Simulation summary

crystal & case & method & remark & result \\
\hline
polar Pca2₁ phase of HfO$_2$ with 6.25 cat.% Bi and compensating vacancies on 1.56% of O sites & σ = 0, one Hf$_{30}$Bi$_2$O$_{63}$ SQS supercell, coherent polarization reversal with polar/spacer layer exchange & PBEsol & not checked against measurements & barrier height for polarization switching 81.2 meV per formula unit; energy difference between the reversed and initial states at fixed dopant positions 26.0 meV per formula unit; c-axis spontaneous polarization, half the polarization change on switching 49.0 μC/cm2 \\
polar orthorhombic (Pca21) ZrO2 with La on 3.12% of the cation sites and Nb on 3.12% of the cation sites & stress-free, one quasi-random Zr30LaNbO64 cell, uniform polarization reversal with the polar and spacer layers swapping roles & r2SCAN+rVV10 & not checked against measurements; the band's highest image may be no saddle; another path to the same state is lower & barrier height for polarization switching 94.6 meV per formula unit \\
polar Pca2₁ phase of Hf$_{0.5}$Zr$_{0.5}$O$_2$ with 6.25 cat.% Sc and compensating vacancies on 1.56% of O sites & ε = -3% (biaxial), (111) film, Hf$_{15}$Zr$_{15}$Sc$_2$O$_{63}$ SQS supercell, uniform P reversal along the tetragonal-mediated path & r2SCAN & not checked against measurements; probably an upper bound & barrier height for polarization switching 20.8 meV per formula unit \\
polar orthorhombic (Pca21) HfO2 with Mg on 3.12% of the cation sites and compensating vacancies on 1.56% of the O sites & (001) film at -2% biaxial strain, one quasi-random Hf31MgO63 cell, uniform polarization reversal with the polar and spacer layers swapping roles & HSE06 on r2SCAN+rVV10 geometries & not checked against measurements & barrier height for polarization switching 76.3 meV per formula unit \\
Li/Zr co-substituted wurtzite GaN with cation-site fractions of 2.08% Li and 4.17% Zr & cell relaxed to zero stress, single Ga$_{45}$Zr$_2$LiN$_{48}$ SQS, all units switched together via the layered hexagonal phase & r2SCAN & not checked against measurements & barrier height for polarization switching 417.4 meV per formula unit; energy difference between the reversed and initial states at fixed dopant positions -1.2 meV per formula unit; c-axis spontaneous polarization, half the polarization change on switching 130.8 μC/cm2 \\
polar orthorhombic (Pca21) HfO2 with Mn on 9.38% of the cation sites and compensating vacancies on 4.69% of the O sites & stress-free, one quasi-random Hf29Mn3O61 cell, lowest unconstrained path found for polarization reversal in 32 formula units & HSE06 on r2SCAN+rVV10 geometries & not checked against measurements; the polar phase is strongly distorted & barrier height for polarization switching 54.1 meV per formula unit \\
In-substituted wurtzite Al$_{0.83}$Sc$_{0.17}$N (16.7% cation-site substitution) & cell relaxed to zero stress, single Al$_{32}$Sc$_8$In$_8$N$_{48}$ SQS, all units switched together via the layered hexagonal phase & r2SCAN+rVV10 & not checked against measurements & barrier height for polarization switching 217.0 meV per formula unit; energy difference between the reversed and initial states at fixed dopant positions -0.1 meV per formula unit; c-axis spontaneous polarization, half the polarization change on switching 120.8 μC/cm2 \\
Ca/Ti co-substituted wurtzite GaN with cation-site fractions of 8.33% Ca and 8.33% Ti & cell relaxed to zero stress, single Ga$_{40}$Ca$_4$Ti$_4$N$_{48}$ SQS, all units switched together via the layered hexagonal phase & r2SCAN+rVV10 & not checked against measurements & barrier height for polarization switching 350.2 meV per formula unit; energy difference between the reversed and initial states at fixed dopant positions 9.0 meV per formula unit; c-axis spontaneous polarization, half the polarization change on switching 127.7 μC/cm2 \\
polar orthorhombic (Pca21) ZrO2 with Ge on 6.25% of the cation sites, with the dopants filling adjacent cation planes in turn, normal to the polar phase's c axis & stress-free, Zr30Ge2O64 cell, uniform polarization reversal with oxygen crossing the cation planes, through Pbcm & PBEsol & not checked against measurements & barrier height for polarization switching 146.7 meV per formula unit; energy difference between the reversed and initial states at fixed dopant positions 0.0 meV per formula unit; c-axis spontaneous polarization, half the polarization change on switching 75.9 μC/cm2 \\
Be-substituted wurtzite ZnO (16.7% cation-site substitution) & 0 GPa, one Zn$_{40}$Be$_8$O$_{48}$ quasirandom supercell, lowest of the unconstrained ferroelectric switching paths found, 48 formula units & r2SCAN+rVV10 & not checked against measurements & barrier height for polarization switching 57.1 meV per formula unit \\
Li/Ti co-substituted wurtzite AlN with cation-site fractions of 4.17% Li and 8.33% Ti & 0 GPa, one Al$_{42}$Ti$_4$Li$_2$N$_{48}$ quasirandom supercell, lowest of the unconstrained ferroelectric switching paths found, 48 formula units & r2SCAN & not checked against measurements & barrier height for polarization switching 66.2 meV per formula unit \\
Ga-substituted wurtzite Al$_{0.67}$Sc$_{0.33}$N (8.33% cation-site substitution) & (0001)-oriented film at -1% epitaxial strain, biaxial, one Al$_{28}$Sc$_{16}$Ga$_4$N$_{48}$ special quasirandom structure, uniform switching through the hexagonal layered (h-BN-type) phase & HSE06 on r2SCAN+rVV10 geometries & not checked against measurements & barrier height for polarization switching 313.8 meV per formula unit \\
orthorhombic Pca2₁ Hf$_{0.5}$Zr$_{0.5}$O$_2$ & ε = +1% (biaxial), (111) film, Hf$_{16}$Zr$_{16}$O$_{64}$ SQS supercell, uniform P reversal, oxygen moving across the cation planes via a Pbcm structure & r2SCAN+rVV10 & not checked against measurements & barrier height for polarization switching 158.7 meV per formula unit; c-axis spontaneous polarization, half the polarization change on switching 68.7 μC/cm2; out-of-plane spontaneous polarization 39.6 μC/cm2 \\
polar orthorhombic (Pca21) ZrO2 with Sc on 6.25% of the cation sites and compensating vacancies on 1.56% of the O sites & (111) film at 0% biaxial strain, one quasi-random Zr30Sc2O63 cell, uniform polarization reversal with the polar and spacer layers swapping roles & r2SCAN+rVV10 & not checked against measurements & barrier height for polarization switching 35.8 meV per formula unit; energy difference between the reversed and initial states at fixed dopant positions 12.6 meV per formula unit; c-axis spontaneous polarization, half the polarization change on switching 49.5 μC/cm2; out-of-plane spontaneous polarization 28.8 μC/cm2 \\
Ga-substituted wurtzite Al$_{0.75}$Sc$_{0.25}$N (16.7% cation-site substitution) & (0001)-oriented film at -1% epitaxial strain, biaxial, one Al$_{28}$Sc$_{12}$Ga$_8$N$_{48}$ special quasirandom structure, uniform switching through the hexagonal layered (h-BN-type) phase & r2SCAN+rVV10 & not checked against measurements & barrier height for polarization switching 404.2 meV per formula unit; energy difference between the reversed and initial states at fixed dopant positions 4.8 meV per formula unit \\
polar Pca2₁ phase of Hf$_{0.5}$Zr$_{0.5}$O$_2$ with 3.12 cat.% Ca and compensating vacancies on 1.56% of O sites & Zr$_{16}$Hf$_{15}$CaO$_{63}$ SQS (one configuration), (111) film strained biaxially by -1%, collective polarization reversal with role reversal of polar and spacer layers & LDA & not checked against measurements & barrier height for polarization switching 51.0 meV per formula unit; energy difference between the reversed and initial states at fixed dopant positions 24.2 meV per formula unit; c-axis spontaneous polarization, half the polarization change on switching 53.4 μC/cm2 \\
wurtzite Al0.75Sc0.25N with Hf on 8.33% of the cation sites and C on 8.33% of the anion sites & stress-free, one quasi-random Al32Sc12Hf4C4N44 cell, uniform polarization reversal through the layered hexagonal structure & r2SCAN+rVV10 & not checked against measurements & barrier height for polarization switching 97.7 meV per formula unit; energy difference between the reversed and initial states at fixed dopant positions 19.8 meV per formula unit; c-axis spontaneous polarization, half the polarization change on switching 102.7 μC/cm2 \\
polar orthorhombic (Pca21) HfO$_2$ with Y on 12.5% of the cation sites and Ta on 12.5% of the cation sites & 0 GPa, one Hf$_{24}$Y$_4$Ta$_4$O$_{64}$ quasirandom supercell, lowest of the unconstrained ferroelectric switching paths found, 32 formula units & r2SCAN+rVV10 & not checked against measurements & barrier height for polarization switching 41.3 meV per formula unit \\
wurtzite GaN with Sc on 25% of the cation sites & (0001) film at +2% biaxial strain, one quasi-random Ga36Sc12N48 cell, lowest unconstrained path found for polarization reversal in 48 formula units & PBEsol & not checked against measurements & barrier height for polarization switching 78.5 meV per formula unit \\
polar orthorhombic (Pca21) Hf0.5Zr0.5O2 with Cr on 6.25% of the cation sites and compensating vacancies on 1.56% of the O sites & stress-free, one quasi-random Hf15Zr15Cr2O63 cell, uniform polarization reversal through the tetragonal structure & HSE06 on r2SCAN+rVV10 geometries & not checked against measurements; the tetragonal structure is distorted & barrier height for polarization switching 67.9 meV per formula unit \\
polar Pca2₁ phase of HfO$_2$ with 6.25 cat.% Er and compensating vacancies on 1.56% of O sites & zero stress, single Hf$_{30}$Er$_2$O$_{63}$ SQS, homogeneous polarization switching via Pbcm, O ions crossing the cation planes & LDA & not checked against measurements & barrier height for polarization switching 163.0 meV per formula unit; energy difference between the reversed and initial states at fixed dopant positions 2.6 meV per formula unit; c-axis spontaneous polarization, half the polarization change on switching 66.9 μC/cm2 \\
polar Pca2₁ phase of ZrO$_2$ with 6.25 cat.% Ce & (001) thin film, -2% epitaxial strain, one Zr$_{30}$Ce$_2$O$_{64}$ SQS supercell, lowest unconstrained path found for ferroelectric switching of 32 f.u. & r2SCAN+rVV10 & not checked against measurements & barrier height for polarization switching 31.1 meV per formula unit \\
wurtzite Al0.75Sc0.25N with Mg on 4.17% of the cation sites and O on 4.17% of the anion sites & stress-free, one quasi-random Al34Sc12Mg2N46O2 cell, uniform polarization reversal through the layered hexagonal structure & r2SCAN+rVV10 & not checked against measurements & barrier height for polarization switching 112.9 meV per formula unit; energy difference between the reversed and initial states at fixed dopant positions 10.0 meV per formula unit \\
polar orthorhombic (Pca21) ZrO2 with Al on 6.25% of the cation sites and Ta on 6.25% of the cation sites & stress-free, one quasi-random Zr28Al2Ta2O64 cell, uniform polarization reversal with oxygen crossing the cation planes, through Pbcm & r2SCAN+rVV10 & not checked against measurements & barrier height for polarization switching 126.3 meV per formula unit; energy difference between the reversed and initial states at fixed dopant positions 2.4 meV per formula unit; c-axis spontaneous polarization, half the polarization change on switching 74.7 μC/cm2 \\
HfO$_2$ (polar orthorhombic, No. 29) doped with V on 6.25% of cation sites and N on 3.12% of anion sites & σ = 0, Hf$_{30}$V$_2$O$_{62}$N$_2$ SQS (one configuration), homogeneous P reversal through P4_2/nmc & HSE06 on r2SCAN+rVV10 geometries & not checked against measurements & barrier height for polarization switching 71.2 meV per formula unit \\
Pca21-phase ZrO$_2$ doped with 6.25% Ga and 6.25% Sc (cation-site basis) and containing 3.12% compensating O vacancies (O-site basis) & σ = 0, one Zr$_{28}$Ga$_2$Sc$_2$O$_{62}$ SQS supercell, coherent polarization reversal with polar/spacer layer exchange & r2SCAN & not checked against measurements; the polar phase is strongly distorted & barrier height for polarization switching 45.4 meV per formula unit; energy difference between the reversed and initial states at fixed dopant positions 44.3 meV per formula unit; c-axis spontaneous polarization, half the polarization change on switching 34.9 μC/cm2 \\
polar Pca2₁ phase of HfO$_2$ with 6.25 cat.% Al and compensating vacancies on 1.56% of O sites & σ = 0, one Hf$_{30}$Al$_2$O$_{63}$ SQS supercell, coherent polarization reversal with polar/spacer layer exchange & PBEsol & not checked against measurements; another path to the same state is lower & barrier height for polarization switching 75.4 meV per formula unit \\
Zn/W co-substituted wurtzite AlN with cation-site fractions of 6.25% Zn and 2.08% W & 0 GPa, one Al$_{44}$Zn$_3$WN$_{48}$ quasirandom supercell, lowest of the unconstrained ferroelectric switching paths found, 48 formula units & PBEsol & not checked against measurements & barrier height for polarization switching 76.3 meV per formula unit \\
polar Pca2₁ phase of Hf$_{0.5}$Zr$_{0.5}$O$_2$ with 3.12 cat.% C & 0 GPa, one Zr$_{16}$Hf$_{15}$CO$_{64}$ quasirandom supercell, lowest of the unconstrained ferroelectric switching paths found, 32 formula units & LDA & not checked against measurements & barrier height for polarization switching 70.9 meV per formula unit \\
Hf$_{0.5}$Zr$_{0.5}$O$_2$ (polar orthorhombic, No. 29) doped with Ta on 6.25% of cation sites and N on 3.12% of anion sites & 0 GPa, one Hf$_{15}$Zr$_{15}$Ta$_2$O$_{62}$N$_2$ quasirandom supercell, lowest of the unconstrained ferroelectric switching paths found, 32 formula units & PBEsol & not checked against measurements & barrier height for polarization switching 55.9 meV per formula unit \\
polar Pca2₁ phase of ZrO$_2$ with 6.25 cat.% Bi and compensating vacancies on 1.56% of O sites & zero stress, single Zr$_{30}$Bi$_2$O$_{63}$ SQS, homogeneous polarization switching via Pbcm, O ions crossing the cation planes & PBEsol & not checked against measurements & barrier height for polarization switching 129.7 meV per formula unit; energy difference between the reversed and initial states at fixed dopant positions 1.4 meV per formula unit; c-axis spontaneous polarization, half the polarization change on switching 66.1 μC/cm2 \\
orthorhombic Pca2₁ HfO$_2$ & (011) orientation, 0% biaxial strain, uniform P reversal, SA pathway (O across the cation planes) via Pbcm & r2SCAN & not checked against measurements & barrier height for polarization switching 183.8 meV per formula unit; c-axis spontaneous polarization, half the polarization change on switching 69.3 μC/cm2 \\